First-principles data

Within r2SCAN meta-GGA, tetragonal Pd7Co (I4/mmm, tetragonal) is found to have a volume dependence of the magnetic moment, ∂ln m/∂ln V of 0.10 and a K of 178 GPa.
hexagonal Ti2Zr3Sc (P-62m, hexagonal) was studied in r2SCAN meta-GGA, where its volume dependence of the magnetic moment, ∂ln m/∂ln V equals 3.32 and its K equals 84.5 GPa.
Within r2SCAN meta-GGA, Sc3CoBi (P21/m) is found to have a volume dependence of the magnetic moment, ∂ln m/∂ln V of 4.36 and a K of 63.7 GPa.
Within r2SCAN meta-GGA, CeBeH5 (Imm2) is found to have a volume dependence of the magnetic moment, ∂ln m/∂ln V of 0.13 and a K of 69.3 GPa.
Within r2SCAN meta-GGA, orthorhombic NiCoSc3 (Pmmn, orthorhombic) is found to have a volume dependence of the magnetic moment, ∂ln m/∂ln V of 3.22 and a K of 89.7 GPa.
tetragonal TiMgSc2 (P4/mmm, tetragonal) was studied in r2SCAN meta-GGA, where its volume dependence of the magnetic moment, ∂ln m/∂ln V equals 1.31 and its K equals 57.6 GPa.
hexagonal Ni3Mn3As2P (P-62m, hexagonal) was studied in r2SCAN meta-GGA, where its volume dependence of the magnetic moment, ∂ln m/∂ln V equals 0.89 and its K equals 120 GPa.
tetragonal GaAgLa2 (P4/mmm, tetragonal) was studied in r2SCAN meta-GGA, where its volume dependence of the magnetic moment, ∂ln m/∂ln V equals -2.06 and its K equals 53.7 GPa.
tetragonal Ir4FeCa2Ge3 (P-4m2, tetragonal) was studied in r2SCAN meta-GGA, where its volume dependence of the magnetic moment, ∂ln m/∂ln V equals 0.61 and its K equals 150 GPa.
Within r2SCAN meta-GGA, hexagonal Cr4GeC2As (P-6m2, hexagonal) is found to have a volume dependence of the magnetic moment, ∂ln m/∂ln V of 1.61 and a K of 131 GPa.
monoclinic Ti5S8 (C2/m, monoclinic) was studied in r2SCAN meta-GGA, where its volume dependence of the magnetic moment, ∂ln m/∂ln V equals 13.8 and its K equals 72.3 GPa.
Within r²SCAN+rVV10, monoclinic Cr5KTe8 (C2/m, monoclinic) is found to have a volume dependence of the magnetic moment, ∂ln m/∂ln V of 0.35 and a K of 38.0 GPa.